| Crystal | Space group | Case | Functional | Remark | Electron affinity [eV] | experimental value |
|---|---|---|---|---|---|---|
| Ba2SnO4 | - | slab model of the (001) surface, about 13 Å thick, with Sr for the outermost Ba | rev-vdW-DF2 | - | 2.11 | - |
| TlSbTe2 | R-3m | (11-20) surface, 11.2 Å film | DFT-HSE06 | - | 4.24 | - |
| α-Ga2O3 | R-3c | (0001)-oriented surface, 9.0 Å film | PBEsol+D3 | - | 3.89 | Ga2O3 (C2/m): electron affinity = 4 eV (approximate) |
| Mg2Ge3O8 | C2/m | (100)-oriented surface, 9.7 Å film | DFT-r2SCAN | - | 1.68 | - |
| BiSb3Se2S4 | - | isolated sheet | HSE06@PBE | - | 4.88 | - |
| HfTiO4 | P2_12_12 | (010)-oriented surface, 10.1 Å film | DFT-PBEsol | - | 3.86 | - |
| Si2P2O | Cmc2_1 | (010)-oriented surface, 12.7 Å film | PBE0@PBE | - | 3.53 | - |
| Ga5As4Sb | R3m | (11-20) surface, 6.1 Å film | DFT-PBEsol | - | 4.81 | - |
| TaNbP2 | Pc | (010)-oriented surface, 14.1 Å film | DFT-HSE06 | doubtful: the step to a band edge, which was taken from another method's bands, may not hold here | 3.60 | - |
| 4H-Ge | P6_3/mmc | (10-10)-oriented surface, 13.9 Å film, hydrogen-capped | rev-vdW-DF2 | - | 3.90 | - |
| Sc3Al2N5 | C2/m | (100) surface, 17.6 Å film | DFT-PBEsol | - | 3.21 | - |
| K4NaCl5 | R-3m | (11-20)-oriented surface, 8.8 Å film | WC | - | 0.82 | - |
| CdGeN2 | - | slab model of the (11-20) surface, about 8 Å thick (on the ordered crystal's own axes), with Zn for the outermost Cd | HSEsol | doubtful: the step to a band edge, which was taken from another method's bands, may not hold here | 5.24 | - |
| CdH2O2 | P-3m1 | isolated sheet, 1 layer | rev-vdW-DF2 | - | 2.50 | - |
| Si5C | I-4m2 | (100)-oriented surface, 5.4 Å film, hydrogen-capped | DFT (LDA) | - | 3.71 | - |
| rutile SnO2 | P4_2/mnm | (100)-oriented surface, 11.9 Å film | revPBE | - | 6.30 | SnO2 (P42/mnm): electron affinity = 4.8 eV |
| In2CS | R3m | (11-20) surface, 7.7 Å film | WC | - | 4.38 | - |
| orthorhombic PdS2 | - | isolated sheet, 2 layers | r2SCAN+rVV10 | - | 4.50 | - |
| WMoO6 | Pmn21 | sheet, 1 layer | r2SCAN+rVV10 | doubtful | 7.12 | - |
| ScZnAlO4 | R3m | (11-20)-oriented surface, 8.0 Å film | DFT-PBEsol | - | 2.82 | - |
| LaOI | P4/nmm | isolated sheet, 2 layers | vdW-DF-cx | - | 3.23 | - |
| Si3GeSn2 | P3m1 | (11-20)-oriented surface, 8.2 Å film, hydrogen-capped | WC | - | 3.39 | - |
| Sn2SiGe3 | P3m1 | (11-20) surface, 6.3 Å film, hydrogen-capped | DFT-PBEsol | - | 3.49 | - |
| Mg2ZnCl6 | - | isolated sheet | DFT-PBE | - | 3.01 | - |
| GeSi3 | C2 | (100)-oriented surface, 6.8 Å film, hydrogen-capped | DFT-PBE | - | 3.76 | - |
| AlBN2 | R3m | (11-20)-oriented surface, 7.2 Å film | DFT-PBE | - | 3.03 | - |
| Ca3BN3 | P4/mmm | (110) surface, 10.0 Å film | HSE06@PBE | - | 1.74 | - |
| MgCu2O3 | Pmmn | (100) surface, 8.1 Å film | PW91 | - | 4.43 | - |
| SnGeS2 | - | isolated sheet | HSE06@PBE | - | 3.67 | - |
| MoO3 | - | Ta substituting for Mo in a sheet, 25% Ta | DFT-PBEsol | doubtful | 8.14 | - |
| InAlN2 | P3m1 | (11-20)-oriented surface, 5.0 Å film | HSE06@PBE | - | 4.28 | - |
| GaAlP2 | R3m | (11-20) surface, 3.9 Å film | DFT-PBE | - | 3.79 | - |